Computed values

[HSE] Si, point defect Fe_Si, charge +1, spin 3/2, about Cs symmetry, nucleus: Si with 4 Si at 2.32 to 2.36 Å, 3.95 Å from the atom with the most spin, mean of 2 alike (remark: not fully relaxed; may be spin-contaminated; not a gapped ground state in this method; sensitive to the k-mesh): net spin on the atom (in its Voronoi cell) = 0.014 electrons, net s spin on the atom (in its PAW sphere) = 0.001 electrons, net p spin on the atom (in its PAW sphere) = 0.007 electrons
[r²SCAN on HSE06 geometries] monoclinic HfO2 in P21/c, monoclinic, point defect S_O, charge -1, spin 1/2, on the O site with 3 Hf at a mean 2.08 Å, about C1 symmetry, nucleus: Hf with 7 O at 2.05 to 2.24 Å, 3.31 Å from the atom with the most spin: net spin on the atom (in its Voronoi cell) = 0.039 electrons
[DD-PBE0 on HSE06 geometries] 4H-SiC in P63mc, hexagonal, N_C-Vac_Si, 4H polytype, charge -2, spin 1/2, on the hexagonal site of C and the quasi-cubic site of Si, about C1 symmetry, nucleus: Si with 4 C at 1.83 to 1.90 Å, 1.83 Å from the atom with the most spin, the higher in isotropic coupling's size of 2 such: net spin on the atom (in its Voronoi cell) = 0.005 electrons
[DD-PBE0 on HSE06 geometries] β-Si3N4, point defect Mg_Si, charge -1, spin 1/2, about Cs symmetry, nucleus: Si with 4 N at 1.73 Å, 4.17 Å from the atom with the most spin, mean of 2 alike: net spin on the atom (in its Voronoi cell) = 0.000 electrons
[DD-PBE0 on HSE06 geometries] α-quartz SiO2, point defect Au_Si, charge -2, spin 1/2, about C1 symmetry, nucleus: Au with 4 O at 1.97 to 2.38 Å, part of the defect and with the most spin: net spin on the atom (in its Voronoi cell) = 0.661 electrons